Calculations on Ca2Al7 (space group R-3m) with r²SCAN yield a width of the hyperbolic region of 0.00 eV and a mean ε2 over 800–2500 nm (interband only, no Drude term) of 61.
Calculations on Mn3Ni4Sn (space group R-3m) with r²SCAN yield an elastic modulus c11 of 272 GPa, an elastic modulus c12 of 103 GPa, an elastic modulus c13 of 86.4 GPa, an elastic modulus c33 of 258 GPa, an elastic modulus c44 of 47.6 GPa and an elastic modulus c14 of -45.0 GPa.
With r²SCAN, we obtain for HfNb2Zn (space group P4/mmm) a mean ε2 over 800–2500 nm (interband only, no Drude term) of 54.
With r²SCAN, we obtain for RhPt3Al4 (space group R3) an average QTAIM atomic volume of Rh of 21.7 Å^3, an average QTAIM atomic volume of Pt of 24.1 Å^3 and an average QTAIM atomic volume of Al of 5.2 Å^3.
With r2SCAN+rVV10 shifted to the HSE06 gap, we obtain for TlAuPuSe3 (space group Cmcm) a computed absorption threshold measured from the band-gap energy of 0.59 eV, a direct absorption onset at α = 10 μm⁻¹ of 0.98 eV, a direct-transition absorption coefficient α(589 nm) of 14 per μm and a theoretical maximum power conversion efficiency of a 0.5 μm thick solar cell from direct absorption of 1.2 %.
With r²SCAN, we obtain for Zr2Ta3Ru (space group P6_3/mmc) an ε″ (interband, 3 eV) of 15 and an ε″ (interband, 5 eV) of 11.
With r2SCAN+U+rVV10, we obtain for C5H18N2O21Se6V3 (space group P1) a C 2p PDOS per atom integrated over occupied states of 2.9, a mean energy of the filled carbon 2p states measured from the valence band edge of -5.97 eV, an O 2p PDOS per atom integrated over occupied states of 4.7, a mean energy of the filled oxygen 2p states measured from the valence band edge of -3.97 eV, a Se 4p PDOS per atom integrated over occupied states of 2.0 and a mean energy of the filled selenium 4p states measured from the valence band edge of -6.10 eV.
Calculations on LaY (space group R3m) with r²SCAN yield a nearest-neighbour Y–Y distance of 3.60 Å and a minimum La–Y interatomic distance of 3.65 Å.